Task: estimate the r²SCAN result for Zr4GeC2S (P-6m2).
Answer: elastic stiffness C11 282 GPa, elastic stiffness C12 91.4 GPa, elastic stiffness C13 100 GPa, elastic stiffness C33 297 GPa and elastic stiffness C44 121 GPa

Q: What does r²SCAN give for MgIr6Al5 (Immm)?
A: The ε′(633 nm) is 1.5 and the ε_2 at 633 nm is 15.

Q: What does r²SCAN give for La2TiRh3P4 (P-4m2)?
A: The elastic stiffness C11 is 245 GPa, the elastic stiffness C12 is 95.2 GPa, the elastic stiffness C13 is 94.7 GPa, the elastic stiffness C33 is 215 GPa, the elastic stiffness C44 is 69.1 GPa and the elastic stiffness C66 is 47.0 GPa.

Q: What does r²SCAN give for K3AmO4 (P2/c)?
A: The minimum americium–oxygen bond distance d_min is 2.06 Å and the minimum potassium–oxygen bond distance d_min is 2.59 Å.